DFT results

Formula & System & Functional & Remark & Solution energy (against bulk Co) [eV] & Solution energy (against a free Co atom) [eV] \\
\hline
Co_i in amorphous Si$_2$N$_2$O & total charge +1, E$_F$ halfway between the band edges, sample mean over cells with the metal at each cell's lowest-energy site & r2SCAN+rVV10 on r2SCAN geometries & not checked against measurements; a learned potential made the glass; the guest binds to a flaw of the glass in some cells & 2.02 & -2.87 \\